perovskite modification of NaTaO3, -2% biaxial strain in the (110) film plane, Pnma symmetry, axes of the pseudocubic cell with a ≤ b
functional: PBEsol on r2SCAN+rVV10 geometries
remark: not checked against measurements
average Born effective charge of Na along the a axis: 1.05 e
mean Na BEC along b: 1.05 e
Born effective charge along c averaged over all Na ions: 1.07 e
average Born effective charge of Ta along the a axis: 8.23 e
mean Ta BEC along b: 8.23 e
Born effective charge along c averaged over all Ta ions: 8.24 e